Relaxed structures from a DFT study of Sb on Al's site at the 1/2⟨110⟩ 60° dislocation in Al (Fm-3m)

They can include metastable forms and reference structures, such as a clean host or a free molecule. Learned potentials proposed many of the starting structures, and made any amorphous part.

The defect in the dipole's cell (Al629Sb), relaxed in PBEsol with the first 429 atoms held:
630
Lattice="43.3893 0 -0.7098 1.2841 27.7781 0.7352 0 0 8.5178" pbc="T T T"
Al 25.912 0.876 -0.267
Al 20.826 1.059 -0.305
Al 22.583 3.271 -0.233
Al 24.313 5.518 -0.17
Al 21.109 7.94 -0.125
Al 22.811 10.21 -0.08
Al 24.48 12.485 -0.044
Al 26.127 14.764 -0.018
Al 29.335 19.42 0.063
Al 27.115 21.808 0.186
Al 3.698 10.674 0.251
Al 32.484 21.824 0.323
Al 28.861 24.051 0.342
Al 23.665 24.211 0.286
Al 25.457 26.413 0.371
Al 30.59 26.328 0.469
Al 34.118 24.101 0.629
Al 2.873 1.386 0.794
Al 4.491 3.717 0.83
Al 37.713 21.954 0.808
Al 39.265 24.295 0.781
Al 44.328 24.488 0.819
Al 41.233 19.77 0.943
Al 42.745 22.14 0.854
Al 8.019 1.49 0.991
Al 23.372 0.953 1.127
Al 18.273 1.177 1.109
Al 13.153 1.408 1.09
Al 9.747 3.768 1.118
Al 6.125 5.994 1.135
Al 36.403 19.545 1.119
Al 25.104 3.194 1.203
Al 20.053 3.373 1.179
Al 14.944 3.61 1.175
Al 21.814 5.596 1.242
Al 16.768 5.804 1.251
Al 11.492 6.012 1.274
Al 23.559 7.853 1.292
Al 18.676 8.045 1.302
Al 13.914 8.303 1.338
Al 9.278 8.399 1.398
Al 20.391 10.314 1.353
Al 15.6 10.571 1.396
Al 22.07 12.585 1.393
Al 17.28 12.84 1.433
Al 23.725 14.857 1.426
Al 31.666 19.453 1.421
Al 10.841 10.766 1.463
Al 12.485 13.056 1.479
Al 18.94 15.113 1.468
Al 14.131 15.335 1.505
Al 9.285 15.421 1.545
Al 25.39 17.122 1.455
Al 20.624 17.385 1.509
Al 15.8 17.611 1.541
Al 27.021 19.411 1.516
Al 2.543 26.828 1.519
Al 4.59 8.361 1.597
Al 6.091 10.733 1.584
Al 7.673 13.087 1.55
Al 4.438 15.35 1.617
Al 1.169 17.57 1.647
Al 6.042 17.709 1.586
Al 10.927 17.733 1.557
Al 22.338 19.655 1.564
Al 2.744 19.945 1.594
Al 17.502 19.881 1.586
Al 12.593 20.028 1.586
Al 7.667 20.05 1.58
Al 29.827 21.796 1.633
Al 24.432 21.901 1.617
Al 19.306 22.127 1.638
Al 4.342 22.299 1.57
Al 14.298 22.302 1.631
Al 9.317 22.37 1.6
Al 5.97 24.639 1.578
Al 7.621 26.969 1.622
Al 2.851 12.971 1.67
Al 26.252 24.1 1.717
Al 21.102 24.333 1.704
Al 16.026 24.549 1.694
Al 10.992 24.67 1.651
Al 12.698 26.944 1.728
Al 28.019 26.343 1.823
Al 22.895 26.523 1.777
Al 17.784 26.762 1.766
Al 31.489 24.067 1.857
Al 35.144 21.873 2.079
Al 36.709 24.197 2.152
Al 41.802 24.394 2.223
Al 5.437 1.463 2.298
Al 43.678 19.864 2.326
Al 40.24 22.048 2.268
Al 7.12 3.751 2.441
Al 42.132 17.473 2.403
Al 38.805 19.665 2.425
Al 20.826 1.059 2.534
Al 15.714 1.298 2.523
Al 10.59 1.477 2.476
Al 25.912 0.876 2.572
Al 22.583 3.271 2.606
Al 17.508 3.488 2.596
Al 12.357 3.721 2.583
Al 24.312 5.518 2.669
Al 19.304 5.694 2.663
Al 14.176 5.92 2.684
Al 8.78 6.023 2.666
Al 21.109 7.94 2.714
Al 16.274 8.166 2.736
Al 34.022 19.457 2.706
Al 11.592 8.408 2.785
Al 22.811 10.21 2.76
Al 17.988 10.436 2.791
Al 13.221 10.698 2.846
Al 24.48 12.485 2.796
Al 19.672 12.708 2.832
Al 26.127 14.764 2.822
Al 27.771 17.053 2.838
Al 6.946 8.365 2.88
Al 8.466 10.761 2.934
Al 14.886 12.964 2.875
Al 10.078 13.096 2.929
Al 21.332 14.981 2.868
Al 16.541 15.235 2.907
Al 11.711 15.399 2.942
Al 23.012 17.25 2.905
Al 18.22 17.507 2.947
Al 29.335 19.42 2.902
Al 5.264 13.044 3.023
Al 6.861 15.402 2.995
Al 3.602 17.651 3.031
Al 8.484 17.739 2.988
Al 13.367 17.689 2.969
Al 24.698 19.518 2.963
Al 19.935 19.776 2.998
Al 5.204 20.01 3.003
Al 15.051 19.967 3.008
Al 10.131 20.057 3.002
Al 27.115 21.808 3.026
Al 1.852 22.226 2.984
Al 6.83 22.35 3.002
Al 11.806 22.353 3.037
Al 3.457 24.572 2.968
Al 8.481 24.676 3.034
Al 5.082 26.911 2.983
Al 3.698 10.674 3.091
Al 2.017 15.271 3.087
Al 21.842 22.017 3.05
Al 16.796 22.224 3.058
Al 23.665 24.211 3.125
Al 18.557 24.448 3.121
Al 13.506 24.626 3.097
Al 10.161 26.978 3.105
Al 32.484 21.824 3.162
Al 28.861 24.051 3.181
Al 25.457 26.413 3.21
Al 20.337 26.644 3.191
Al 15.237 26.868 3.173
Al 30.59 26.328 3.308
Al 34.118 24.101 3.468
Al 2.873 1.386 3.633
Al 37.713 21.954 3.647
Al 39.265 24.295 3.62
Al 4.491 3.717 3.669
Al 42.745 22.14 3.694
Al 44.328 24.488 3.658
Al 8.019 1.49 3.83
Al 41.233 19.77 3.782
Al 18.273 1.177 3.948
Al 13.153 1.408 3.929
Al 23.372 0.953 3.966
Al 25.104 3.194 4.042
Al 20.053 3.373 4.018
Al 14.944 3.61 4.014
Al 9.747 3.768 3.958
Al 6.125 5.994 3.974
Al 36.403 19.545 3.958
Al 21.814 5.596 4.082
Al 16.768 5.804 4.09
Al 11.492 6.012 4.114
Al 23.559 7.853 4.131
Al 18.676 8.045 4.142
Al 13.914 8.303 4.177
Al 9.278 8.399 4.238
Al 20.391 10.314 4.192
Al 15.6 10.571 4.235
Al 22.07 12.585 4.233
Al 10.841 10.766 4.302
Al 17.28 12.84 4.272
Al 12.485 13.056 4.318
Al 23.725 14.857 4.265
Al 18.94 15.113 4.308
Al 14.131 15.335 4.344
Al 25.39 17.122 4.294
Al 20.624 17.385 4.349
Al 31.666 19.453 4.26
Al 4.59 8.361 4.436
Al 6.091 10.733 4.423
Al 7.673 13.087 4.389
Al 9.285 15.421 4.384
Al 15.8 17.611 4.38
Al 6.042 17.709 4.425
Al 10.927 17.733 4.397
Al 27.021 19.411 4.355
Al 22.338 19.655 4.403
Al 2.744 19.945 4.433
Al 17.502 19.881 4.426
Al 12.593 20.028 4.425
Al 7.667 20.05 4.419
Al 4.342 22.299 4.409
Al 9.317 22.37 4.44
Al 5.97 24.639 4.417
Al 2.543 26.828 4.358
Al 2.851 12.971 4.509
Al 4.438 15.35 4.456
Al 1.169 17.57 4.487
Al 29.827 21.796 4.472
Al 24.432 21.901 4.456
Al 19.306 22.127 4.477
Al 14.298 22.302 4.47
Al 21.102 24.333 4.543
Al 16.026 24.549 4.533
Al 10.992 24.67 4.49
Al 7.621 26.969 4.461
Al 26.252 24.1 4.556
Al 22.895 26.523 4.617
Al 17.784 26.762 4.605
Al 12.698 26.944 4.567
Al 31.489 24.067 4.696
Al 28.019 26.343 4.662
Al 35.144 21.873 4.918
Al 36.709 24.197 4.991
Al 5.437 1.463 5.137
Al 40.24 22.048 5.107
Al 41.802 24.394 5.062
Al 42.132 17.473 5.243
Al 43.678 19.864 5.165
Al 10.59 1.477 5.316
Al 7.12 3.751 5.281
Al 38.805 19.665 5.265
Al 25.912 0.876 5.411
Al 20.826 1.059 5.374
Al 15.714 1.298 5.362
Al 22.583 3.271 5.445
Al 17.508 3.488 5.436
Al 12.357 3.721 5.422
Al 24.312 5.518 5.508
Al 19.304 5.694 5.502
Al 14.176 5.92 5.523
Al 8.78 6.023 5.506
Al 34.022 19.457 5.545
Al 21.109 7.94 5.553
Al 16.274 8.166 5.576
Al 11.592 8.408 5.624
Al 22.811 10.21 5.599
Al 17.988 10.436 5.63
Al 24.48 12.485 5.635
Al 6.946 8.365 5.72
Al 13.221 10.698 5.685
Al 19.672 12.708 5.671
Al 14.886 12.964 5.714
Al 26.127 14.764 5.661
Al 21.332 14.981 5.707
Al 16.541 15.235 5.746
Al 27.771 17.053 5.677
Al 23.012 17.25 5.744
Al 29.335 19.42 5.742
Al 8.466 10.761 5.773
Al 10.078 13.096 5.768
Al 6.861 15.402 5.835
Al 11.711 15.399 5.781
Al 18.22 17.507 5.787
Al 8.484 17.739 5.827
Al 13.367 17.689 5.809
Al 24.698 19.518 5.802
Al 19.935 19.776 5.837
Al 5.204 20.01 5.842
Al 15.051 19.967 5.847
Al 10.131 20.057 5.841
Al 1.852 22.226 5.823
Al 6.83 22.35 5.841
Al 3.457 24.572 5.807
Al 5.082 26.911 5.823
Al 3.698 10.674 5.93
Al 5.264 13.044 5.863
Al 2.017 15.271 5.926
Al 3.602 17.651 5.871
Al 27.115 21.808 5.865
Al 21.842 22.017 5.889
Al 16.796 22.224 5.897
Al 11.806 22.353 5.877
Al 13.506 24.626 5.936
Al 8.481 24.676 5.873
Al 10.161 26.978 5.945
Al 32.484 21.824 6.002
Al 28.861 24.051 6.02
Al 23.665 24.211 5.965
Al 18.557 24.448 5.96
Al 25.457 26.413 6.049
Al 20.337 26.644 6.031
Al 15.237 26.868 6.012
Al 30.59 26.328 6.147
Al 34.118 24.101 6.307
Al 2.873 1.386 6.472
Al 4.491 3.717 6.508
Al 37.713 21.954 6.486
Al 42.745 22.14 6.533
Al 39.265 24.295 6.459
Al 44.328 24.488 6.497
Al 41.233 19.77 6.622
Al 8.019 1.49 6.669
Al 23.372 0.953 6.806
Al 18.273 1.177 6.787
Al 13.153 1.408 6.769
Al 9.747 3.768 6.797
Al 6.125 5.994 6.814
Al 36.403 19.545 6.797
Al 25.104 3.194 6.882
Al 20.053 3.373 6.858
Al 14.944 3.61 6.853
Al 21.814 5.596 6.921
Al 16.768 5.804 6.929
Al 11.493 6.012 6.953
Al 23.559 7.853 6.971
Al 18.676 8.045 6.981
Al 13.914 8.303 7.016
Al 20.391 10.314 7.032
Al 9.278 8.399 7.077
Al 15.6 10.571 7.074
Al 10.841 10.766 7.142
Al 22.07 12.585 7.072
Al 17.28 12.84 7.112
Al 23.725 14.857 7.105
Al 18.94 15.113 7.147
Al 25.39 17.122 7.134
Al 31.666 19.453 7.1
Al 7.673 13.087 7.228
Al 12.485 13.056 7.157
Al 14.131 15.335 7.183
Al 9.285 15.421 7.223
Al 20.624 17.385 7.188
Al 15.8 17.611 7.219
Al 10.927 17.733 7.236
Al 27.021 19.411 7.194
Al 22.338 19.655 7.243
Al 4.342 22.299 7.248
Al 2.543 26.828 7.197
Al 4.59 8.361 7.275
Al 6.091 10.733 7.262
Al 2.851 12.971 7.348
Al 4.438 15.35 7.295
Al 1.169 17.57 7.326
Al 6.042 17.709 7.265
Al 2.744 19.945 7.273
Al 17.502 19.881 7.265
Al 12.593 20.028 7.264
Al 7.667 20.05 7.258
Al 29.827 21.796 7.312
Al 24.432 21.901 7.295
Al 19.306 22.127 7.316
Al 14.298 22.302 7.31
Al 9.317 22.37 7.279
Al 5.97 24.639 7.256
Al 10.992 24.67 7.33
Al 7.621 26.969 7.301
Al 26.252 24.1 7.396
Al 21.102 24.333 7.382
Al 16.026 24.549 7.372
Al 17.784 26.762 7.445
Al 12.698 26.944 7.406
Al 31.489 24.067 7.536
Al 28.019 26.343 7.502
Al 22.895 26.523 7.456
Al 35.144 21.873 7.758
Al 36.709 24.197 7.831
Al 40.24 22.048 7.947
Al 41.802 24.394 7.901
Al 5.437 1.463 7.977
Al 43.678 19.864 8.005
Al 7.12 3.751 8.12
Al 42.132 17.473 8.082
Al 38.805 19.665 8.104
Al 15.714 1.298 8.202
Al 10.59 1.477 8.155
Al 17.508 3.488 8.275
Al 12.357 3.721 8.262
Al 19.304 5.694 8.341
Al 8.78 6.023 8.345
Al 14.176 5.92 8.362
Al 16.274 8.166 8.415
Al 34.022 19.457 8.385
Al 11.592 8.408 8.464
Al 17.988 10.436 8.47
Al 13.221 10.698 8.524
Al 19.672 12.708 8.511
Al 21.332 14.981 8.546
Al 27.771 17.053 8.516
Al 6.946 8.365 8.559
Al 8.466 10.761 8.613
Al 14.886 12.964 8.553
Al 10.078 13.096 8.607
Al 16.541 15.235 8.586
Al 11.711 15.399 8.621
Al 23.012 17.25 8.583
Al 18.22 17.507 8.626
Al 13.367 17.689 8.648
Al 24.698 19.518 8.641
Al 3.457 24.572 8.647
Al 5.264 13.044 8.702
Al 6.861 15.402 8.674
Al 3.602 17.651 8.71
Al 8.484 17.739 8.667
Al 19.935 19.776 8.677
Al 5.204 20.01 8.681
Al 15.051 19.967 8.687
Al 10.131 20.057 8.68
Al 21.842 22.017 8.728
Al 1.852 22.226 8.663
Al 16.796 22.224 8.737
Al 6.83 22.35 8.681
Al 11.806 22.353 8.716
Al 8.481 24.676 8.713
Al 5.082 26.911 8.662
Al 2.017 15.271 8.766
Al 18.557 24.448 8.8
Al 13.506 24.626 8.776
Al 10.161 26.978 8.784
Al 20.337 26.644 8.87
Al 15.237 26.868 8.852
Al 42.293 10.458 -0.291
Al 39.01 12.646 -0.265
Al 30.987 0.848 -0.161
Al 27.613 3.147 -0.189
Al 40.802 8.049 -0.181
Al 37.439 10.24 -0.198
Al 36.067 0.981 -0.054
Al 32.638 3.178 -0.115
Al 37.686 3.3 -0.055
Al 29.281 5.444 -0.135
Al 34.272 5.523 -0.111
Al 39.277 5.666 -0.092
Al 26.011 7.793 -0.125
Al 30.908 7.765 -0.108
Al 35.865 7.868 -0.069
Al 27.677 10.09 -0.097
Al 32.552 10.12 -0.115
Al 29.321 12.402 -0.085
Al 34.163 12.502 -0.145
Al 30.935 14.738 -0.088
Al 41.161 1.182 -0.002
Al 42.743 3.519 -0.029
Al 2.214 8.272 0.344
Al 0.906 5.861 0.652
Al 35.736 26.428 0.668
Al 40.85 26.624 0.754
Al 42.993 15.173 1.013
Al 39.719 17.367 1.042
Al 41.423 12.76 1.093
Al 38.174 14.953 1.139
Al 28.447 0.84 1.194
Al 43.216 8.152 1.167
Al 39.868 10.345 1.182
Al 36.596 12.547 1.211
Al 34.913 17.151 1.212
Al 33.526 0.904 1.318
Al 30.126 3.14 1.266
Al 35.153 3.245 1.335
Al 26.797 5.465 1.263
Al 31.78 5.467 1.301
Al 36.775 5.575 1.326
Al 41.778 5.764 1.324
Al 28.457 7.764 1.3
Al 33.385 7.813 1.3
Al 38.342 7.947 1.264
Al 25.241 10.133 1.332
Al 30.112 10.086 1.313
Al 34.996 10.185 1.268
Al 31.74 12.429 1.307
Al 33.341 14.796 1.279
Al 38.622 1.067 1.395
Al 40.212 3.413 1.369
Al 26.899 12.422 1.359
Al 28.532 14.725 1.373
Al 30.145 17.059 1.368
Al 1.304 10.571 1.762
Al 33.172 26.353 2.001
Al 1.904 3.619 2.147
Al 38.297 26.525 2.141
Al 0.318 1.286 2.16
Al 3.469 5.943 2.217
Al 43.392 26.73 2.198
Al 43.832 12.871 2.448
Al 42.29 10.457 2.544
Al 40.583 15.064 2.493
Al 37.315 17.252 2.537
Al 27.614 3.147 2.648
Al 40.796 8.05 2.64
Al 39.012 12.648 2.573
Al 35.761 14.858 2.628
Al 30.988 0.847 2.677
Al 32.639 3.179 2.723
Al 29.281 5.444 2.698
Al 34.273 5.525 2.742
Al 39.274 5.664 2.731
Al 26.011 7.793 2.715
Al 30.908 7.766 2.712
Al 35.868 7.878 2.65
Al 27.677 10.09 2.745
Al 32.553 10.12 2.707
Al 37.441 10.243 2.655
Al 34.165 12.5 2.676
Al 32.518 17.092 2.72
Al 36.066 0.979 2.781
Al 41.162 1.182 2.841
Al 37.686 3.296 2.765
Al 42.742 3.519 2.812
Al 29.321 12.401 2.758
Al 30.935 14.737 2.754
Al 2.216 8.271 3.185
Al 0.906 5.861 3.494
Al 35.735 26.428 3.505
Al 40.85 26.625 3.594
Al 41.426 12.764 3.931
Al 42.994 15.174 3.852
Al 39.719 17.369 3.881
Al 28.444 0.839 4.033
Al 43.207 8.151 4.005
Al 39.888 10.359 4.019
Al 36.598 12.575 4.045
Al 38.176 14.959 3.978
Al 30.119 3.135 4.103
Al 26.799 5.466 4.102
Al 31.75 5.454 4.135
Al 36.791 5.512 4.12
Al 28.464 7.763 4.138
Al 33.316 7.8 4.1
Al 38.402 7.963 4.064
Al 34.987 10.249 4.069
Al 31.75 12.42 4.146
Al 33.343 14.788 4.118
Al 34.914 17.148 4.05
Al 33.522 0.898 4.155
Al 38.618 1.073 4.234
Al 35.149 3.224 4.173
Al 40.201 3.42 4.21
Al 41.765 5.768 4.163
Al 25.242 10.133 4.171
Al 30.123 10.08 4.154
Al 26.899 12.422 4.199
Al 28.532 14.724 4.213
Al 30.144 17.06 4.208
Al 1.302 10.57 4.601
Al 33.17 26.352 4.84
Al 0.317 1.287 5
Al 1.905 3.62 4.987
Al 38.297 26.526 4.981
Al 43.393 26.729 5.039
Al 3.468 5.944 5.057
Al 43.832 12.871 5.288
Al 40.586 15.07 5.332
Al 42.294 10.458 5.386
Al 39.023 12.67 5.412
Al 37.315 17.251 5.377
Al 30.979 0.839 5.517
Al 27.614 3.146 5.488
Al 29.277 5.442 5.54
Al 40.793 8.052 5.488
Al 37.491 10.328 5.484
Al 34.17 12.498 5.524
Al 35.761 14.863 5.47
Al 36.067 0.979 5.623
Al 32.615 3.152 5.563
Al 37.679 3.305 5.614
Al 34.195 5.44 5.575
Al 39.247 5.681 5.576
Al 26.012 7.793 5.554
Al 30.912 7.762 5.561
Sb 35.858 7.865 5.552
Al 27.68 10.089 5.582
Al 32.578 10.103 5.554
Al 29.325 12.399 5.595
Al 30.937 14.735 5.592
Al 32.519 17.091 5.558
Al 41.16 1.184 5.678
Al 42.737 3.521 5.651
Al 2.213 8.272 6.023
Al 0.903 5.862 6.332
Al 35.736 26.428 6.345
Al 40.849 26.626 6.433
Al 42.994 15.173 6.692
Al 39.719 17.369 6.721
Al 43.209 8.152 6.845
Al 41.427 12.763 6.774
Al 38.175 14.958 6.82
Al 28.444 0.838 6.874
Al 30.117 3.134 6.948
Al 26.799 5.466 6.942
Al 39.89 10.354 6.865
Al 36.596 12.574 6.893
Al 34.913 17.149 6.89
Al 33.524 0.898 6.998
Al 35.15 3.225 7.016
Al 40.2 3.42 7.046
Al 31.749 5.452 6.982
Al 36.793 5.515 7.048
Al 41.766 5.768 7
Al 28.465 7.764 6.978
Al 33.315 7.798 7.019
Al 38.406 7.957 6.982
Al 25.241 10.133 7.009
Al 30.124 10.081 6.99
Al 34.982 10.25 6.988
Al 26.899 12.422 7.036
Al 31.749 12.419 6.983
Al 33.343 14.788 6.958
Al 30.145 17.06 7.046
Al 38.618 1.075 7.073
Al 28.532 14.725 7.051
Al 1.303 10.571 7.441
Al 33.171 26.353 7.68
Al 0.317 1.286 7.837
Al 1.904 3.619 7.826
Al 38.297 26.526 7.821
Al 3.468 5.944 7.896
Al 43.393 26.729 7.877
Al 43.832 12.871 8.128
Al 40.582 15.064 8.172
Al 37.315 17.252 8.217
Al 35.761 14.859 8.312
Al 32.518 17.092 8.397

The defect in the perfect supercell (Al242Sb), relaxed in PBEsol with the first 39 atoms held:
243
Lattice="22.1298 0 1.4196 12.2943 20.8642 1.4196 0 0 8.5178" pbc="T T T"
Al 7.377 6.955 1.42
Al 9.016 9.273 1.42
Al 8.196 4.637 2.839
Al 9.836 6.955 2.839
Al 6.557 9.273 2.839
Al 11.475 9.273 2.839
Al 18.032 11.591 2.839
Al 22.949 11.591 2.839
Al 19.671 13.91 2.839
Al 21.31 16.228 2.839
Al 7.377 6.955 4.259
Al 9.016 9.273 4.259
Al 20.491 11.591 4.259
Al 25.408 11.591 4.259
Al 22.13 13.91 4.259
Al 8.196 4.637 5.679
Al 9.836 6.955 5.679
Al 6.557 9.273 5.679
Al 11.475 9.273 5.679
Al 18.032 11.591 5.679
Al 22.949 11.591 5.679
Al 19.671 13.91 5.679
Al 21.31 16.228 5.679
Al 7.377 6.955 7.098
Al 9.016 9.273 7.098
Al 20.491 11.591 7.098
Al 25.408 11.591 7.098
Al 22.13 13.91 7.098
Al 8.196 4.637 8.518
Al 9.836 6.955 8.518
Al 6.557 9.273 8.518
Al 11.475 9.273 8.518
Al 18.032 11.591 8.518
Al 22.949 11.591 8.518
Al 19.671 13.91 8.518
Al 21.31 16.228 8.518
Al 20.491 11.591 9.937
Al 25.408 11.591 9.937
Al 22.13 13.91 9.937
Al 2.491 0 1.43
Al 7.381 0.001 1.419
Al 12.281 0.002 1.419
Al 4.106 2.324 1.423
Al 9.015 2.32 1.419
Al 13.928 2.321 1.418
Al 5.739 4.643 1.421
Al 10.654 4.639 1.419
Al 15.57 4.642 1.417
Al 12.292 6.955 1.419
Al 17.207 6.968 1.419
Al 13.933 9.274 1.419
Al 10.655 11.586 1.42
Al 15.574 11.591 1.42
Al 12.299 13.896 1.421
Al 13.936 16.223 1.419
Al 17.126 0.001 1.459
Al 18.824 2.401 1.458
Al 12.378 20.861 1.463
Al 4.938 -0.001 2.84
Al 9.83 0 2.839
Al 14.72 0.001 2.848
Al 1.641 2.319 2.84
Al 6.562 2.322 2.84
Al 11.469 2.324 2.838
Al 16.373 2.332 2.847
Al 21.304 2.312 2.832
Al 3.281 4.64 2.839
Al 13.107 4.643 2.837
Al 22.948 4.638 2.84
Al 18.022 4.668 2.848
Al 4.92 6.958 2.84
Al 14.748 6.959 2.838
Al 19.673 6.966 2.842
Al 24.591 6.956 2.841
Al 16.391 9.279 2.838
Al 21.312 9.277 2.84
Al 26.229 9.274 2.839
Al 8.196 11.588 2.839
Al 13.116 11.585 2.84
Al 27.866 11.589 2.84
Al 9.835 13.898 2.843
Al 14.758 13.905 2.839
Al 24.586 13.907 2.841
Al 29.503 13.9 2.84
Al 11.484 16.196 2.85
Al 16.399 16.221 2.839
Al 26.221 16.22 2.842
Al 31.142 16.201 2.841
Al 13.134 18.531 2.848
Al 18.038 18.541 2.838
Al 22.946 18.544 2.839
Al 27.845 18.535 2.84
Al 32.813 18.464 2.878
Al 2.492 -0.001 4.25
Al 7.382 0.001 4.26
Al 12.274 0.001 4.258
Al 17.191 0.007 4.258
Al 4.107 2.324 4.256
Al 9.016 2.321 4.259
Al 13.918 2.326 4.259
Al 18.838 2.336 4.257
Al 5.74 4.641 4.258
Al 10.653 4.64 4.258
Al 20.493 4.635 4.259
Al 15.562 4.65 4.258
Al 12.292 6.957 4.259
Al 17.206 6.976 4.258
Al 22.13 6.96 4.258
Al 13.932 9.274 4.259
Al 18.854 9.279 4.259
Al 23.77 9.275 4.26
Al 10.653 11.585 4.259
Al 15.575 11.59 4.259
Al 12.301 13.888 4.26
Al 17.215 13.907 4.259
Al 27.046 13.907 4.261
Al 13.945 16.214 4.26
Al 18.853 16.224 4.26
Al 23.766 16.224 4.26
Al 28.687 16.226 4.26
Al 15.589 18.538 4.259
Al 20.49 18.544 4.259
Al 25.4 18.54 4.262
Al 30.332 18.552 4.251
Al 12.315 20.857 4.26
Al 31.965 20.862 4.321
Al 0.086 -0.001 5.639
Al 19.672 0.002 5.617
Al 4.931 -0.001 5.679
Al 9.831 0 5.679
Al 14.722 0.001 5.668
Al 1.661 2.33 5.678
Al 6.56 2.321 5.678
Al 11.468 2.323 5.68
Al 16.373 2.333 5.67
Al 21.305 2.313 5.686
Al 3.285 4.645 5.676
Al 13.108 4.644 5.679
Al 22.949 4.638 5.678
Al 18.022 4.669 5.668
Al 4.921 6.957 5.677
Al 14.749 6.959 5.679
Al 19.672 6.966 5.675
Al 24.591 6.957 5.677
Al 16.39 9.279 5.678
Al 21.311 9.276 5.679
Al 26.23 9.273 5.678
Al 8.195 11.588 5.678
Al 13.116 11.585 5.679
Al 27.867 11.589 5.678
Al 9.834 13.898 5.676
Al 14.759 13.905 5.68
Al 24.587 13.907 5.677
Al 29.507 13.905 5.679
Al 11.485 16.197 5.67
Al 16.399 16.222 5.681
Al 26.226 16.224 5.679
Al 31.144 16.23 5.679
Al 13.133 18.532 5.671
Al 18.038 18.541 5.68
Al 22.945 18.543 5.678
Al 27.866 18.546 5.678
Al 32.798 18.528 5.68
Al 2.487 0.003 7.099
Al 7.38 0 7.099
Al 12.281 0.001 7.098
Al 17.128 0.003 7.055
Al 4.109 2.323 7.1
Al 9.015 2.319 7.098
Al 13.928 2.321 7.099
Al 18.823 2.401 7.059
Al 5.74 4.642 7.098
Al 10.653 4.64 7.099
Al 15.571 4.642 7.099
Al 20.495 4.663 7.096
Al 12.292 6.956 7.098
Al 17.208 6.968 7.097
Al 22.134 6.965 7.097
Al 13.933 9.273 7.098
Al 18.852 9.278 7.098
Al 23.771 9.276 7.097
Al 10.655 11.587 7.098
Al 15.574 11.591 7.099
Al 12.3 13.896 7.099
Al 17.215 13.909 7.099
Al 27.046 13.909 7.096
Al 13.936 16.223 7.101
Al 18.853 16.225 7.099
Al 23.767 16.222 7.097
Al 28.688 16.226 7.098
Al 15.578 18.544 7.1
Al 20.492 18.545 7.098
Al 25.401 18.541 7.095
Al 30.332 18.553 7.106
Al 4.931 0 8.518
Al 9.832 0.001 8.517
Sb 19.671 0.001 8.518
Al 1.66 2.332 8.52
Al 6.559 2.321 8.519
Al 11.471 2.323 8.517
Al 16.397 2.317 8.517
Al 21.365 2.401 8.519
Al 3.286 4.646 8.522
Al 13.113 4.639 8.518
Al 18.027 4.667 8.518
Al 22.967 4.662 8.52
Al 4.921 6.958 8.519
Al 14.751 6.96 8.516
Al 19.672 6.969 8.518
Al 24.597 6.965 8.519
Al 16.391 9.278 8.518
Al 21.311 9.277 8.518
Al 26.229 9.276 8.518
Al 8.196 11.586 8.518
Al 13.116 11.586 8.518
Al 27.866 11.59 8.517
Al 9.835 13.895 8.518
Al 14.756 13.905 8.519
Al 24.586 13.907 8.516
Al 29.502 13.898 8.515
Al 11.48 16.197 8.518
Al 16.394 16.225 8.518
Al 26.22 16.219 8.514
Al 31.142 16.201 8.516
Al 13.11 18.548 8.519
Al 18.035 18.542 8.519
Al 22.947 18.544 8.517
Al 27.846 18.533 8.516
Al 32.813 18.464 8.48
Al 20.494 4.663 9.939
Al 22.135 6.966 9.94
Al 18.852 9.277 9.937
Al 23.771 9.275 9.938
Al 17.215 13.909 9.938
Al 27.04 13.9 9.936
Al 18.853 16.225 9.937
Al 23.767 16.222 9.937
Al 28.67 16.202 9.936
Al 15.579 18.544 9.937
Al 20.492 18.546 9.938
Al 25.397 18.541 9.936
Al 30.271 18.464 9.937
Al 27.019 20.861 9.937
